Simulation summary

[PBE] Fe3Co2Ni (space group P4/mmm, #123), point defect Cu(Fe) (8-fold site), under -3% of biaxial strain in the (001) plane, 8.33% Cu: density of states within about 0.4 eV of the Fermi level = 0.954 states/eV per atom, spin polarisation near the Fermi level = -64.38 %, net spin moment of the cell = 46.51 μB, largest spin moment on one atom = 2.763 μB
[optB88-vdW] half-Heusler LuPtBi (1 1 0) surface, 4.7 Å film (remark: doubtful: it includes the strain energy of another functional's geometry): surface energy = 1.05 J/m²
[rev-vdW-DF2] PtAsF (space group P3m1, #156): mean electron effective mass = 0.75 electron masses
[PBE] NbSiAs (1 0 0) surface (space group P4/nmm, #129), 3.5 Å film: surface energy = 1.75 J/m²